Within hybrid DFT (HSE06), O-site S in tetragonal HfO2 [P4_2/nmc, No. 137] (remark: this charge state isn't settled) is found to have a nearest-neighbour distance dNN of S (neighbour: Hf), charge -2 of 2.40 Å, a S dopant offset from the lattice site at q = -2 of 0.44 Å, a nearest-neighbour distance dNN of S (neighbour: Hf), charge -4 of 2.38 Å and a S dopant offset from the lattice site at q = -4 of 0.32 Å.
Within DFT (r2SCAN), S on O's site in HfZrO4 [P-1] (an ordered alloy, on the 2i site with 1 Hf + 2 Zr + 1 O neighbours at a mean 2.20 Å) (remark: this charge state isn't settled) is found to have a nearest-neighbour distance dNN of S (neighbour: Hf), charge -2 of 2.37 Å and a S dopant offset from the lattice site at q = -2 of 1.17 Å.